* reaction Al(C2H5)3* → Al(C2H5)2* + C2H5* on Al/Ni-terminated NiAl(110) precovered with 3.2 C2H5 per nm², surface cell area 0.94 nm²: harmonic transition-state theory on RPBE//rev-vdW-DF2 (remark: the saddle has no imaginary mode on a rigid slab; may be too fast, as any rise to the separated fragments isn't counted) log10(reaction probability per collision from the gas) at 300 °C, site blocking by the layer ignored -20.0
* surface reaction Ti(CH2)(CH3)* → Ti(CH3)* + CH2* on the Si termination of TiSi(210) indexed with b < c < a: rev-vdW-DF2 (remark: this method missed its lab check) activation barrier relative to the adsorbed reactant 0.80 eV
* OH/H-terminated Ge(100)-(2×1) (one of each per dimer, all OH on the same side of the dimer row), surface O atom (bonded to H and Ge, and to Mo of the adsorbate; level with the adsorbate-free surface's top heavy atom) beside the adsorbed product of the step O-H* + MoO2Cl2 → O-MoO2Cl* + HCl, coverage 0.78 × 10¹⁴ cm⁻²: r²SCAN ΔSCF on r²SCAN+rVV10 geometries (remark: its lab check passed, but had no case like this; the product may have lower forms) BE(O 1s) relative to E_vac of the surface prior to adsorption (single-line experimental calibration) 536.38 eV
* gas-phase reaction PPhCl2 → PCl2 + Ph: ωB97M(2)//PBE0-D3(BJ) (remark: not checked against measurements) bond dissociation energy at 298 K (as an enthalpy) 343.7 kJ/mol
* Pt2 cluster adsorbed on clean TiN(100), most stable cluster geometry obtained, surface reaction not included: RPBE (remark: the same calculation in r2SCAN+rVV10 missed its lab check) binding energy per atom relative to isolated adatoms (positive = bound) 0.22 eV, adatom detachment energy (one atom, final state an isolated adatom) 0.44 eV, energy per atom relative to the bulk metal 1.17 eV, Eb/n relative to isolated gas-phase atoms (positive = bound) 3.65 eV
* C [Fd-3m], interstitial Zn, neutral, 1e20 defects/cm³: HSE06 (partly with r²SCAN force constants) + T-matrix and Boltzmann transport (remark: the same calculation in r2SCAN missed its lab check; from a small supercell, whose images affect the defect strongly) lattice thermal conductivity reduction at room temperature 82 %, additional thermal resistivity at room temperature 1.8 m K/kW
* OH-terminated amorphous HfO2 (6.7 OH nm⁻²), band of the bend of OH bonded to two Hf (the 3rd highest in wavenumber of 5 such; 3 modes per cell), cell area 1.2 nm²: DFT-PBEsol (remark: not checked against measurements; one small patch, and a learned potential made the glass; rough, from few k-points) IR intensity per cell summed over both in-plane directions 250 km/mol
* Si0.5Ge0.5(100)-(2×1), with one H on each dimer atom, reaction Si-H* + ZrCl4 → Si-ZrCl3* + HCl (ligand exchange on a hydrogen-ended surface), 1.22 nm² cell: ωB97M-V//r²SCAN+rVV10 (remark: not checked against measurements; one random arrangement of the alloy) energy of adsorption before reaction, with negative values for bound states -0.63 eV, reaction energy with both reactants and products at infinite separation 1.33 eV, reaction energy from separated reactants to adsorbed products, before desorption 0.94 eV, ΔE_des of the gaseous product 0.39 eV
* interstitial F in amorphous In-Ga-Zn oxide (In:Ga:Zn = 3:1:1), at a site where it rests at charge -1 as a fluoride ion, with F bonded to In at 2.23 Å, In at 2.35 Å, In at 2.53 Å, Fermi level at the conduction band minimum, against ½F2: DD-PBE0 (remark: a learned potential made the glass; not checked against measurements; one site in one model) ΔEf (charge -1) -3.33 eV
* Sr–La pair (neutral atoms, isolated), lowest state found, V(r)/(Z_1Z_2e²/4πε_0r): scalar-relativistic r²SCAN (remark: not checked against measurements) V(r)/[Z₁Z₂e²/(4πε₀r)] at a separation of 0.8 Å 0.0158, V(r)/[Z₁Z₂e²/(4πε₀r)] at a separation of 0.9 Å 0.0114, V(r)/[Z₁Z₂e²/(4πε₀r)] at a separation of 1 Å 0.00851
* bond scission of adsorbed CH3NCCH2 that gives CH3NCCH* and H* on ruthenium (10-11): harmonic transition-state theory on rev-vdW-DF2 (remark: this method missed its lab check on barriers) log10(kf/s⁻¹) at 200 °C 9.8, log10(kf/s⁻¹) at 300 °C 10.4, log10(kf/s⁻¹) at 400 °C 10.8, common logarithm of the rate constant of the back reaction in s⁻¹ per site, at 300 °C and unit coverages 6.1, log₁₀ of the surface reaction probability per collision from the gas phase at 300 °C 0.0
* amorphous indium gallium oxide with an atomic In:Ga ratio of 1:1, O atom (bonded to 2 In and 2 Ga; 3.06 Å from the defect) at an O vacancy holding one H (charge -1; as H on metal; the missing O was bonded to 1 In and 2 Ga; nearest metals In at 1.5 Å, Ga at 1.7 Å, Ga at 2.7 Å, Ga at 3.5 Å and In at 3.7 Å): LAK on r²SCAN geometries (remark: such values missed their lab check; a learned potential made the glass; metals trap two of the electrons, and in HSE06 such forms are almost never as stable as charge +1) nuclear quadrupole coupling constant C_Q of ¹⁷O -2.54 MHz
* thermal ALD of RuSi on Ru/Si-terminated CsCl-type RuSi(110) from Ru(EtCp)2, then SiH3Cl, doses: 10 Pa for 2 s then 100 Pa for 10 s, with 5 s purges: a mean-field microkinetic model on rev-vdW-DF2 (worse than guessing on published processes) (remark: this model missed its lab check; growth from the precursor alone may be false; the model has no sink for the precursor's carbon, so any that stays limits growth; saturation is unsure, as dense layers rebuild the surface; no growth of RuSi, with solid SiC favoured; that may be false, as this functional puts deposition too far uphill) net Ru GPC at 300 °C 0.00 atoms/nm², net Si GPC at 300 °C 0.00 atoms/nm², net Ru GPC at 400 °C 0.00 atoms/nm², net Si GPC at 400 °C 0.00 atoms/nm²
* amorphous Si3N4 with surface densities of 4.3 NH2 and 4.3 NH per nm², reaction Mo(CO)6 → Mo(CO)5* + CO at a full inhibitor layer of benzenethiol (bound by PhSH + NH2* → C6H5S* + NH3; 3.4 per nm²), less one molecule per cell,, 1.16 nm² surface unit cell, gas-phase pressure of 10 Pa: transition-state theory on HSE06-D3(BJ)//r²SCAN+rVV10 (remark: not checked against measurements; an unconfirmed saddle; its edge-sharing tetrahedra may be unusually reactive; one patch of a glass that a learned potential made; the slab has a lower form; with estimated vibrations) log10 of the net rate per site in s⁻¹ at 150 °C, for this reaction in the absence of competing ones -12.3, log10 of the net rate per site in s⁻¹ at 250 °C, for this reaction in the absence of competing ones -10.1, log10 of the net rate per site in s⁻¹ at 350 °C, for this reaction in the absence of competing ones -8.5
* wurtzite GaN doped with 8.33% B on the cation sites, (0001)-oriented film at -3% epitaxial strain, biaxial, one Ga44B4N48 special quasirandom structure, uniform switching through the hexagonal layered (h-BN-type) phase: r²SCAN+rVV10 (remark: this method missed its lab check; real films switch at far lower fields) forward intrinsic coercive field (maximum-slope estimate from the switching path) 56.8 MV/cm, intrinsic coercive field from the maximum slope of the switching path, backward 56.4 MV/cm
* wurtzite BeO, Mg_Be defect: DFT-HSE06 (remark: this charge state isn't settled) shortest Mg–O bond length, q = -2 1.86 Å, magnesium displacement from the lattice site in the -2 charge state 0.17 Å
* t-Hf0.5Zr0.5O2 (112) slab in vacuum (P42/nmc, 8 cation layers), orientation given in the axes of a 3.6 × 3.6 × 5.2 Å cell, Hf planes alternating with Zr planes, 5 H2O per surface, in-plane cell area 37 Å²: LDA on r²SCAN+rVV10 geometries (remark: not checked against measurements; the film left that phase as it relaxed, and what it became depends on the search; some molecules are loosely bound and turn easily; sensitive to the arrangement of H) unsigned vacuum potential jump ΔV_vac between opposite faces 0.01 eV
* indium gallium zinc oxide InGaZnO4 [P2/m, monoclinic], V_O-Sn_Ga complex, ordered cation sublattice, most stable configuration taken separately for each charge state: DD-r²SCAN (remark: the pair may not be bound; not checked against measurements) min eig(Pij), elastic dipole tensor, q = +3, EF − E_VBM = 0 (positive for expansion) 10.8 eV, middle eigenvalue of the elastic dipole tensor, charge state +3, EF at the valence band maximum (positive for lattice expansion) 18.2 eV, maximum eigenvalue of the elastic dipole tensor Pij for q = +3 and EF = E_VBM (positive = expansive) 32.6 eV
* Mo(CO)6 on the unpassivated (111) face of bixbyite-phase In2O3, molecular adsorbate, areal density 0.56 nm⁻²: HSE06-D3//r²SCAN+rVV10 (remark: not checked against measurements; the gap nearly closes, so it's sensitive to the cell and method; a bond of the surface opens) adsorbate binding energy Eb (more negative = stronger binding) -1.23 eV
* hydrogenated amorphous silicon carbon nitride (SiCN:H) with 21 at.% H (model composition Si46N32C26H28), reaction Si-H + NH3 → Si-NH2 + H2 of one molecule with one Si-H bond, at one 1.49 Å bond picked for a low product, with the attacked Si bonded to 1 H, 2 N and 1 C, and the leaving H to 1 Si: r²SCAN+rVV10 (remark: not checked against measurements; the glass is a bond-switching model; this glass's gap and easiest reactions may be those of defects) E(pre-reaction complex) − E(empty glass) − E(free molecule) -0.41 eV
* gallium arsenide GaAs [F-43m, cubic], He interstitial at the (111) ISF, 0 charge state, referenced to its preferred site in the bulk: HSE06 on r²SCAN geometries (VASP) (remark: not checked against measurements) site energy E_site for a position adjacent to 3 Ga and 3 As, offset 1.8 Å from the middle of the fault toward the anion-polar face -0.194 eV
* Si(110), with one H on each top Si atom, etch step (*Si)(*SiH)2SiH + H2O(g) → (*Si)(*SiH)2Si(OH) + H2(g) (H2O replacing H), 1.25 nm² cell: r²SCAN+rVV10 zero-point energy term ΔZPE in the reaction barrier from the adsorbed state -0.06 eV, zero-point energy difference, transition state minus isolated reactants -0.04 eV, ΔZPE for reactant adsorption 0.02 eV, vibrational zero-point energy of the separated products relative to that of the separated reactants -0.14 eV
* gas-phase dissociation NEt → C2H5 + N, parent molecule: ethylnitrene: B2GP-PLYP-D3(BJ)//ωB97X-D3(BJ) (remark: not checked against measurements) bond dissociation energy D_0 3.03 eV
* O vacancy in amorphous In–Zn–O with a cation ratio In:Zn of 5:1, structure 2, 174 atoms per cell: HSE06 + transition-state theory with r²SCAN prefactors (remark: a learned potential made the glass; not checked against measurements) base-10 logarithm of the defect diffusivity in cm²/s at 100 °C, Fermi energy at the conduction band edge, with trapping at charge 0 -15.2, base-10 logarithm of the defect diffusivity in cm²/s at 200 °C, Fermi energy at the conduction band edge, with trapping at charge 0 -12.6, base-10 logarithm of the defect diffusivity in cm²/s at 300 °C, Fermi energy at the conduction band edge, with trapping at charge 0 -10.9, base-10 logarithm of the defect diffusivity in cm²/s at 400 °C, Fermi energy at the conduction band edge, with trapping at charge 0 -9.8
* gas-phase dissociative ionization e⁻ + Ir(acac)(chd) → Ir(chd)⁺ + acac + 2 e⁻, acac: acetylacetonato, chd: 1,3-cyclohexadiene: r²SCAN-D4//ωB97X-D3(BJ) (remark: not checked against measurements) thermodynamic energy threshold E_thr at 0 K 11.32 eV
* amorphous In-Zn oxide (In:Zn = 1:3), O atom (bonded to 1 In and 3 Zn; 3.09 Å from the defect) at interstitial H (charge -1; as H on metal; nearest metals Zn at 1.7 Å, Zn at 1.7 Å, Zn at 2.6 Å, Zn at 2.6 Å and Zn at 2.7 Å): LAK on r²SCAN geometries (remark: such values missed their lab check; a learned potential made the glass; usually not the lowest form at this charge) nuclear quadrupole coupling constant C_Q of ¹⁷O -1.65 MHz
* amorphous Al2O3 surface at a coverage of 7.2 OH per nm², surface Al atom (bonded to 5 O, and to O of the adsorbate; 2.0 Å below the adsorbate-free surface's top heavy atom) beside intact adsorbed BuOH, coverage 0.90 × 10¹⁴ cm⁻²: HSE06 ΔSCF on r²SCAN+rVV10 geometries (remark: one small patch, and a learned potential made the glass; the surface is metastable, as it has a lower form) Al 2p3/2 core-level shift with respect to the substrate line 0.78 eV
* gaseous PhPO3H2, name: phenylphosphonic acid: ωB97X-D3(BJ) length of the C–H bond 1.093 Å
* TaSi2 [P6222], Mo migration by the vacancy mechanism, on Ta's site, paired with a vacancy of Ta: PBEsol on r²SCAN geometries (remark: not checked against measurements; an upper bound; a lower path may be missing; activation energies built on it missed their lab check) Em along [001] 5.74 eV, upper-bound activation energy for migration in three dimensions 5.82 eV, E_saddle,max (solute hops) − E_min (solute–vacancy pair) 5.66 eV
* monoclinic ZrO2 [P21/c, monoclinic], Y_Zr defect: DFT-r2SCAN QTAIM charge of the Y atom with the defect in the -1 charge state 2.23 e
* SiO2 on relaxed Si0.25Ge0.75(001), Si atom (bonded to 2 O at 1.62 to 1.65 Å and 2 Ge at 2.32 to 2.37 Å; 0.9 Å into the Si0.25Ge0.75 from the interface) in a stack: DFT-HSE06 (remark: one small model of the interface; the alloy is an ordered stand-in) IAO atomic charge of silicon in the electronic ground state 1.08 e
* gaseous AlH3(py), name: trihydrido(pyridine)aluminium: ωB97X-D3(BJ) zero-point energy 3.063 eV